According to transition-state theory on RPBE//r2SCAN+rVV10, the etch step (*O)2Si(OH)2 + HF(g) → (*O)2SiF(OH) + H2O(g) (HF replacing OH) on amorphous SiO2 surface bearing 4.1 OH per square nanometre (Si site with initial Si–O bond lengths of 1.60, 1.63, 1.64 and 1.64 Å, cell area 1.45 nm²) (remark: r2SCAN+rVV10 missed its lab check on barriers; one patch of a glass that a learned potential made; one site of one small amorphous model; the surface is metastable, as it has a lower form) has a log10 of the rate per vacant site in s⁻¹ for barrier crossing from the gas phase, 1 Torr and 25 °C of -8.8, a log10 of the rate per vacant site in s⁻¹ for barrier crossing from the gas phase, 1 Torr and 250 °C of -4.1, a log10 of the rate per vacant site in s⁻¹ for barrier crossing from the gas phase, 1 Torr and 600 °C of -1.6, a log10 k (k in s⁻¹) at 25 °C, starting from the adsorbed state of -4.3, a log10 k (k in s⁻¹) at 250 °C, starting from the adsorbed state of 2.6 and a log10 k (k in s⁻¹) at 600 °C, starting from the adsorbed state of 6.2.
At the transition-state theory on r2SCAN+rVV10 level, the etch step (*Si)2SiCl2 + HCl(g) → (*Si)SiCl3 + *SiH (HCl breaking the Si-Si back bond; once the site has reacted with 1 Cl2) on silicon (100)-(2×1) with a single chlorine on each dimer atom (1.18 nm² surface cell) (remark: this method missed its lab check on barriers; includes the strain of a crowded layer) shows a log10 of the rate per vacant site in s⁻¹ for barrier crossing from the gas phase, 1 Torr and 25 °C of -20.2, a log10 of the rate per vacant site in s⁻¹ for barrier crossing from the gas phase, 1 Torr and 250 °C of -10.5, a log10 of the rate per vacant site in s⁻¹ for barrier crossing from the gas phase, 1 Torr and 600 °C of -5.2, a log10 k (k in s⁻¹) at 25 °C, starting from the adsorbed state of -14.2 and a log10 k (k in s⁻¹) at 250 °C, starting from the adsorbed state of -3.5.